Simulation summary

* Ni13O14 [R-3]: r2SCAN average volume per atom 9.2 Å3/atom
* HgAsP [P41212], temperature: 600, bands: hse06, carriers: electrons, doping: 19: phonons at Γ and the response to a field (r2SCAN) static dielectric constant εs (AMSET input) 17.5, effective energy of the polar optical phonons 13 meV
* Cs2PdSe16 [P-4b2]: r2SCAN+rVV10 average volume per atom 29.6 Å3/atom
* chalcopyrite ZnSnP2: r2SCAN calculated Eg^dir 1.25 eV [measured: band gap 1.45 eV (298 K)]
* GaSbS4 [I-4]: HSE06 calculated Eg^dir 2.85 eV
* Hg2GaSCl2 [C2/m], (010) slab: r2SCAN γ_surf 0.10 J/m²
* Ba6Sr3Pb3Cu6Sn6Sb2S32 [R3]: HSE06 formation energy -1.04 eV/atom
* WMo2Tc3Al [P4/mmm]: Ziman's formula (on r2SCAN's electron-phonon coupling, with PBEsol's spin-orbit correction) temperature coefficient of the phonon-limited resistivity at 300 K (r2SCAN, with any spin-orbit correction) 0.376 % per K
* MgCu2-type YFe2, double counting: fixed, bands: r2scan, kelvin: 600, wavelength: 5000: r2SCAN+DMFT at 600 K with a fixed double counting, paramagnetic, from the conductivity under 0.5 eV ħω_p (DMFT, σ(ω) integrated from 0 to 0.5 eV) 4.19 eV
* La2O2(O2) [Immm]: r2SCAN shear modulus μ 28 GPa, elastic modulus 77 GPa
* Sc3Ru4In [Im-3m]: Meep, on r2SCAN 365 nm extinction ratio as a wire-grid polarizer 42.9 dB, wire-grid transmission for the passed polarisation at 365 nm 62 %
* Na5(CN2)2(N3) [I4/mmm], (001) slab: r2SCAN ionization potential 2.71 eV
* Cu2NiO4 [C2/c]: r2SCAN+U incompressibility 147 GPa
* Ga2SiO5 [P-1], (010) slab: r2SCAN ionization potential 7.50 eV
* PtZn4 [Cm], (11-1) surface: r2SCAN γ_surf 1.18 J/m²
* MnSiO3 clinopyroxene: r2SCAN+U (remark: without LO-TO splitting) highest optical phonon frequency at Γ 1102 1/cm
* C15b MgCu4Sn: r2SCAN median-to-maximum ratio of the plasma frequencies along the three principal axes 1, α_sol (flat surface) 33 %, T_vis (daylight, 10 nm thick film) 14 %, negative of the ratio of the real to the imaginary part of the permittivity at 800 nm 0.00, optical reflectivity at a wavelength of 800 nm 71 %, difference in reflectivity between polarization directions at a wavelength of 800 nm 0 points
* TiNb3V7Mo [P3m1]: r2SCAN with the coupling to phonons r2SCAN electronic specific heat coefficient γ, including any spin-orbit correction 35.56 mJ/(mol K²)
* InSbSe [P2/m], wavelength: 980, thickness: 1000, diameter: 20, bias: 1, gap: HSE06, bands: semilocal: HSE06, with r2SCAN's spin-orbit correction calculated photodiode band gap 0.43 eV
* TiGe7O16 [P2/m]: r2SCAN shear modulus μ 145 GPa, elastic modulus 364 GPa
* Zn3Al [Pm-3m]: r2SCAN, from the Fermi surface directionally averaged Drude plasma energy 11.42 eV
* Rh2B [P42/mnm]: r2SCAN reflectivity at 58.4 nm (TDDFT) 21.4 %, reflectivity at 30.4 nm (TDDFT) 2.13 %, inverse absorption coefficient α⁻¹ at 58.4 nm from time-dependent density functional theory 5.4 nm, inverse absorption coefficient α⁻¹ at 30.4 nm from time-dependent density functional theory 11.4 nm
* NiO2 [R-3m]: Meep, on r2SCAN+U with the gap of HSE06 365 nm extinction ratio as a wire-grid polarizer 22.9 dB, wire-grid transmission for the passed polarisation at 365 nm 61 %
* Al2CTe [Pna21]: r2SCAN, of the electrons alone, at long wavelengths n_max − n_min 0.122, RI 2.897
* Zr4BeSiB6 [Pmm2]: r2SCAN incompressibility 209 GPa
* GeAs2Te2 [R-3m]: r2SCAN+rVV10 average volume per atom 25.5 Å3/atom
* BiGeTe3 [R-3], (0001) slab: r2SCAN ionization potential 5.34 eV
* RbSrAsO3 [P213]: PBEsol shear modulus μ 12 GPa, elastic modulus 33 GPa
* RhBe8Ga [R-3m]: r2SCAN formation energy -0.14 eV/atom
* LuTe3 [Cmcm]: r2SCAN net spin moment 0.00 μ_B/atom
* MgIrIn [P42/mmc]: r2SCAN shear modulus μ 58 GPa, elastic modulus 148 GPa
* ZnNi9Si2AsO16 [R-3m], double counting: following, bands: r2scan, kelvin: 600, wavelength: 5000: r2SCAN+DMFT at 600 K with no U on the anions paramagnetic gap from the DMFT optics calculation 0.0 eV, reflectivity at 5000 nm (DMFT) 66 %, DMFT absorption coefficient at 5000 nm 11.3 per μm, ∫σ_DMFT(ω)dω/∫σ_band(ω)dω for ħω below 0.5 eV 11 %, α_sol (flat metal surface, DMFT) 89 %, T_vis of a 10 nm metal film from DMFT 94 %